Calculated properties

- magnesium-doped HfO2, antipolar orthorhombic phase (Pbca), 3.12% of cation sites doped, 1.56% of oxygen sites vacant as compensation, on a (111) polar-phase template at +1% epitaxial strain, in its own energetically favored orientation, one Hf31MgO63 quasirandom configuration: r²SCAN+rVV10 (remark: not checked against measurements) pseudocubic short-axis length 5.024 Å, intermediate pseudo-cubic cell parameter 5.073 Å, max(apc, bpc, cpc) 5.246 Å
- O-deficient, Sr-doped monoclinic HfO2 (P21/c), 6.25% of cation sites holding Sr and 3.12% of O sites empty for charge neutrality, on a (001) polar-phase template at +2% epitaxial strain, in its own energetically favored orientation, one Hf30Sr2O62 quasirandom configuration: r²SCAN+rVV10 (remark: not checked against measurements) pseudocubic short-axis length 5.122 Å, intermediate pseudo-cubic cell parameter 5.153 Å, max(apc, bpc, cpc) 5.363 Å
- non-polar orthorhombic (Pbcn) HfO2 with Ti on 9.38% of the cation sites, stress-free, one quasi-random Hf29Ti3O64 cell: DFT (PBEsol) (remark: not checked against measurements) pseudocubic short-axis length 4.876 Å, intermediate pseudo-cubic cell parameter 5.165 Å, max(apc, bpc, cpc) 5.689 Å
- tetragonal P42/nmc ZrO2 with V substituting 12.5% of the cation sites and N substituting 6.25% of the anion sites, fully relaxed, single Zr28V4O60N4 SQS: hybrid DFT (HSE06) (remark: not checked against measurements; the tetragonal cell is distorted, and is tetragonal only on average) pseudocubic short-axis length 5.051 Å, intermediate pseudo-cubic cell parameter 5.056 Å, max(apc, bpc, cpc) 5.276 Å
- P42/nmc tetragonal HfO2 containing 3.12% gadolinium and 3.12% niobium on the metal sites, fully relaxed, single Hf30GdNbO64 SQS: r²SCAN+rVV10 (remark: not checked against measurements) pseudocubic short-axis length 5.055 Å, intermediate pseudo-cubic cell parameter 5.060 Å, max(apc, bpc, cpc) 5.188 Å
- O-deficient, Er-doped monoclinic ZrO2 (P21/c), 6.25% of cation sites holding Er and 1.56% of O sites empty for charge neutrality, fully relaxed, single Zr30Er2O63 SQS: hybrid DFT (HSE06) (remark: not checked against measurements) pseudocubic short-axis length 5.180 Å, intermediate pseudo-cubic cell parameter 5.205 Å, max(apc, bpc, cpc) 5.341 Å
- tetragonal (P42/nmc) ZrO2 with Al on 12.5% of the cation sites and compensating vacancies on 3.12% of the O sites, with the dopants filling adjacent cation planes in turn, normal to the polar phase's a axis, unstrained Zr28Al4O62 supercell: hybrid DFT (HSE06) (remark: not checked against measurements; the tetragonal cell is distorted, and is tetragonal only on average) pseudocubic short-axis length 5.054 Å, intermediate pseudo-cubic cell parameter 5.072 Å, max(apc, bpc, cpc) 5.191 Å
- O-deficient, Mg-doped monoclinic Hf0.5Zr0.5O2 (P21/c), 6.25% of cation sites holding Mg and 3.12% of O sites empty for charge neutrality, on a (001) polar-phase template at 0% epitaxial strain, in its own energetically favored orientation, one Hf15Zr15Mg2O62 quasirandom configuration: DFT (r2SCAN) (remark: not checked against measurements) pseudocubic short-axis length 5.056 Å, intermediate pseudo-cubic cell parameter 5.236 Å, max(apc, bpc, cpc) 5.299 Å
- gadolinium-doped ZrO2, antipolar orthorhombic phase (Pbca), 6.25% of cation sites doped, 1.56% of oxygen sites vacant as compensation, on a (001) polar-phase template at 0% epitaxial strain, in its own energetically favored orientation, one Zr30Gd2O63 quasirandom configuration: r²SCAN+rVV10 (remark: not checked against measurements) pseudocubic short-axis length 5.062 Å, intermediate pseudo-cubic cell parameter 5.088 Å, max(apc, bpc, cpc) 5.277 Å
- Mg-doped tetragonal (P42/nmc) ZrO2 with Mg on 3.12% of cation sites and compensating vacancies on 1.56% of O sites, on a (111) polar-phase template at +1% epitaxial strain, in its own energetically favored orientation, one Zr31MgO63 quasirandom configuration: DFT (LDA) (remark: not checked against measurements) pseudocubic short-axis length 5.051 Å, intermediate pseudo-cubic cell parameter 5.052 Å, max(apc, bpc, cpc) 5.135 Å
- Pca2₁ HfO2 with 6.25% Al on cation sites, compensated by vacancies on 1.56% of O sites, on a (001) polar-phase template at -2% epitaxial strain, in its own energetically favored orientation, one Hf30Al2O63 quasirandom configuration: DFT (PBEsol) (remark: not checked against measurements) pseudocubic short-axis length 4.898 Å, intermediate pseudo-cubic cell parameter 5.114 Å, max(apc, bpc, cpc) 5.235 Å
- Si-substituted ZrO2 (monoclinic, P21/c) with a Si cation fraction of 6.25%, on a (111) polar-phase template at +3% epitaxial strain, in its own energetically favored orientation, one Zr30Si2O64 quasirandom configuration: DFT (LDA) (remark: not checked against measurements) pseudocubic short-axis length 4.947 Å, intermediate pseudo-cubic cell parameter 5.131 Å, max(apc, bpc, cpc) 5.261 Å
- tetragonal P42/nmc ZrO2 with Ce substituting 12.5% of the cations, on a (001) polar-phase template at 0% epitaxial strain, in its own energetically favored orientation, one Zr28Ce4O64 quasirandom configuration: DFT (PBEsol) (remark: not checked against measurements) pseudocubic short-axis length 5.102 Å, intermediate pseudo-cubic cell parameter 5.104 Å, max(apc, bpc, cpc) 5.290 Å
- O-deficient, Ba-doped monoclinic Hf0.5Zr0.5O2 (P21/c), 3.12% of cation sites holding Ba and 1.56% of O sites empty for charge neutrality, on a (001) polar-phase template at -2% epitaxial strain, in its own energetically favored orientation, one Zr16Hf15BaO63 quasirandom configuration: DFT (r2SCAN) (remark: not checked against measurements) pseudocubic short-axis length 4.953 Å, intermediate pseudo-cubic cell parameter 5.183 Å, max(apc, bpc, cpc) 5.385 Å
- Pca2₁ ZrO2 with 6.25% Sc on cation sites, compensated by vacancies on 1.56% of O sites, on a (111) polar-phase template at +1% epitaxial strain, in its own energetically favored orientation, one Zr30Sc2O63 quasirandom configuration: r²SCAN+rVV10 (remark: not checked against measurements) pseudocubic short-axis length 5.075 Å, intermediate pseudo-cubic cell parameter 5.116 Å, max(apc, bpc, cpc) 5.281 Å
- Pca2₁ Hf0.5Zr0.5O2 with 6.25% Ga on cation sites, compensated by vacancies on 1.56% of O sites, on a (001) polar-phase template at +1% epitaxial strain, in its own energetically favored orientation, one Hf15Zr15Ga2O63 quasirandom configuration: DFT (LDA) (remark: not checked against measurements) pseudocubic short-axis length 4.958 Å, intermediate pseudo-cubic cell parameter 5.035 Å, max(apc, bpc, cpc) 5.237 Å
- 12.5 cat% Si-doped t-ZrO2 (P42/nmc) with dopants filling, one after another, neighboring cation layers normal to the polar-phase a axis, unstrained Zr28Si4O64 supercell: DFT (LDA) (remark: not checked against measurements; the tetragonal cell is distorted, and is tetragonal only on average) pseudocubic short-axis length 5.031 Å, intermediate pseudo-cubic cell parameter 5.052 Å, max(apc, bpc, cpc) 5.081 Å
- polar orthorhombic (Pca21) ZrO2 with Y on 6.25% of the cation sites and compensating vacancies on 1.56% of the O sites, clamped to the polar phase's (111) plane at 0% biaxial strain, in its own lowest orientation, one quasi-random Zr30Y2O63 cell: DFT (PBEsol) (remark: not checked against measurements) pseudocubic short-axis length 5.067 Å, intermediate pseudo-cubic cell parameter 5.105 Å, max(apc, bpc, cpc) 5.260 Å
- Cd-doped tetragonal (P42/nmc) Hf0.5Zr0.5O2 with Cd on 6.25% of cation sites and compensating vacancies on 3.12% of O sites, fully relaxed, single Hf15Zr15Cd2O62 SQS: hybrid DFT (HSE06) (remark: not checked against measurements; the tetragonal cell is distorted, and is tetragonal only on average) pseudocubic short-axis length 5.102 Å, intermediate pseudo-cubic cell parameter 5.105 Å, max(apc, bpc, cpc) 5.160 Å
- nonpolar Pbcn phase of HfO2 with 6.25% cation-site V and 3.12% anion-site N substitution, fully relaxed, single Hf30V2O62N2 SQS: r²SCAN+rVV10 (remark: not checked against measurements) pseudocubic short-axis length 4.880 Å, intermediate pseudo-cubic cell parameter 5.171 Å, max(apc, bpc, cpc) 5.701 Å
- polar orthorhombic (Pca21) ZrO2, epitaxially strained to the (111) plane of the polar phase at -1% biaxial strain, in its own lowest-energy orientation: DFT (LDA) (remark: not checked against measurements) pseudocubic short-axis length 5.002 Å, intermediate pseudo-cubic cell parameter 5.010 Å, max(apc, bpc, cpc) 5.191 Å
- O-deficient, Sr-doped monoclinic Hf0.75Zr0.25O2 (P21/c), 3.12% of cation sites holding Sr and 1.56% of O sites empty for charge neutrality, fully relaxed, single Hf23Zr8SrO63 SQS: hybrid DFT (HSE06) (remark: not checked against measurements) pseudocubic short-axis length 5.145 Å, intermediate pseudo-cubic cell parameter 5.195 Å, max(apc, bpc, cpc) 5.319 Å
- antipolar orthorhombic (Pbca) Hf0.5Zr0.5O2 with Ti on 6.25% of the cation sites, clamped to the polar phase's (111) plane at +1% biaxial strain, in its own lowest orientation, one quasi-random Hf15Zr15Ti2O64 cell: r²SCAN+rVV10 (remark: not checked against measurements) pseudocubic short-axis length 5.022 Å, intermediate pseudo-cubic cell parameter 5.072 Å, max(apc, bpc, cpc) 5.252 Å
- tetragonal ZrO2 in P42/nmc with Gd at 6.25% and Sc at 6.25% of the cation sites and O vacancies at 3.12% of the O sites for charge neutrality, fully relaxed, single Zr28Gd2Sc2O62 SQS: DFT (r2SCAN) (remark: not checked against measurements; the tetragonal cell has distorted in this method) pseudocubic short-axis length 5.126 Å, intermediate pseudo-cubic cell parameter 5.145 Å, max(apc, bpc, cpc) 5.152 Å